Calculated properties

r2SCAN meta-GGA run on Al-substituted m-phase Hf₀.₅Zr₀.₅O₂ (P21/c) with an Al cation fraction of 6.25% and a compensating O-vacancy fraction of 1.56%, coherent with the (111) plane of the polar phase at -1% biaxial strain, in its own most stable orientation, one SQS supercell (Hf₁₅Zr₁₅Al₂O₆₃) (remark: not checked against measurements; the monoclinic phase is strongly distorted) finished: εr^S (static, mean) = 24.9, low-frequency clamped dielectric constant normal to the film, long axis at about 55° and twofold axis at about 55° to the normal, normal within its acute angle = 24.4, one third of the trace of the optical dielectric tensor = 4.61, minimum principal value of the static relative permittivity tensor at fixed strain = 16.8, median principal value of the static relative permittivity tensor, constant strain = 24.8, highest principal component of the static clamped-strain permittivity = 33.1
transition-state theory on rev-vdW-DF2//r²SCAN+rVV10 run on clean TiN(100) surface, reaction Mo(MeCp)(CO)2(NO) → O* + C8H7MoNO2* (Mo(MeCp)(CO)2(NO) = dicarbonyl(methylcyclopentadienyl)(nitrosyl)molybdenum) at a full inhibitor layer of acetylacetone (enol) (bound by Hacac → C5H7O2* + ½ H2; 3.4 per nm²), 1.78 nm² slab cell, gas phase at 10 Pa (remark: not checked against measurements; its electronic state is in doubt; with estimated vibrations) finished: Arrhenius parameter Ea for the rate constant from the adsorbed state at 250 °C = 2.05 eV, log k (base 10, k in s⁻¹) for the surface reaction from the adsorbed state at 250 °C = -9.2